anatase-type TiO₂ with Hf occupying 1 of the Ti sites in 8 formula units ((101) film at 0% biaxial strain, space group P-42m) was studied in r2SCAN+rVV10 (remark: not checked against measurements), where its average Ti bond length equals 1.949 angstrom, its shortest Ti–X bond (X = any bonded atom) equals 1.900 angstrom, its ECoN(Ti) equals 5.9, its max. Ti displacement from ideal site equals 0.07 angstrom, its average Hf bond length equals 2.047 angstrom and its shortest Hf–X bond (X = any bonded atom) equals 2.026 angstrom.
Bis(cyclopentadienyl)dimethylhafnium adsorbed on bare C54-TiSi₂(001) slab (1.57 nm² cell) was studied in transition-state theory on rev-vdW-DF2//r2SCAN+rVV10 (remark: not checked against measurements; a lower, reacted state exists; the slab has a lower form), where its Arrhenius activation energy for molecular desorption (250 °C) equals 1.27 eV, its log10 of the rate coefficient for molecular desorption in s⁻¹ at 150 °C equals 2.7, its log10 of the rate coefficient for molecular desorption in s⁻¹ at 250 °C equals 5.6, its log10 of the rate coefficient for molecular desorption in s⁻¹ at 350 °C equals 7.5 and its log10 of the rate coefficient for molecular desorption in s⁻¹ at 450 °C equals 8.9.
CF₃C(O)CC(O)CF(O)O* dissociation into CF₃C(O)CCO* and OCFO* on Cu(111) was studied in rev-vdW-DF2 (remark: not checked against measurements), where its reaction energy at infinite separation of the adsorbed species equals -1.28 eV.
Within RPBE ΔSCF on r2SCAN+rVV10 geometries, an N atom (bonded to N, and to Ni of the surface) of intact adsorbed N2 on bare, unpassivated NiSi(010) (space group No. 62, Pnma setting, b shortest) (coverage 0.89 per nm²) (remark: its lab check passed, but had no case like this; the thin slab distorts; the surface is metastable, as it has a lower form) is found to have a N 1s core-level binding energy relative to E_F (calibrated against one experimental peak) of 400.45 eV.
An O atom (bonded to 4 In at 2.11 to 2.38 Å) in non-crystalline In-Zn oxide of metal composition In:Zn = 5:1 (defect-free, quenched sample 1) was studied in r²SCAN (remark: such values missed their lab check; a learned potential made the glass), where its C_Q (e²qQ/h) of ¹⁷O equals -2.26 MHz and its EFG tensor asymmetry equals 0.61.
Randomly placed O atoms on N sites in TaN (P-6m2) (5.9 per 100 lattice sites, or 12% of the N sites) was studied in LDA on PBEsol geometries, where its density of states at the Fermi level equals 0.19 states/(eV atom).
the reaction Ni(CH2CHCH2)(Cp)* + H* → Ni(Cp)* + CH3CHCH2* on Al/Ni-terminated NiAl(110) was studied in harmonic transition-state theory on rev-vdW-DF2 (remark: this method missed its lab check on barriers; the path may rise further; only an estimate, as no saddle converged), where its base-10 logarithm of the per-site forward rate constant in s⁻¹ at 200 °C and unit coverages equals 3.4, its base-10 logarithm of the per-site forward rate constant in s⁻¹ at 300 °C and unit coverages equals 4.8, its base-10 logarithm of the per-site forward rate constant in s⁻¹ at 400 °C and unit coverages equals 5.8 and its 300 °C reverse rate constant per site at unit coverages, log10(k/s⁻¹) equals -7.2.
Within LAK on r2SCAN geometries, a Zn atom (bonded to 4 O; 2.63 Å from the defect) at interstitial H (charge -1; as a hydroxyl; nearest metals Zn at 2.5 Å, Zn at 2.5 Å, Zn at 2.5 Å, Zn at 2.6 Å and Zn at 3.1 Å) in non-crystalline In–Ga–Zn oxide with [In]:[Ga]:[Zn] = 1:1:4 (remark: such values missed their lab check; a learned potential made the glass; metals trap two of the electrons, and in HSE06 such forms are almost never as stable as charge +1; the sign means little, as η is near 1) is found to have a zinc-67 quadrupolar coupling C_Q of 20.7 MHz.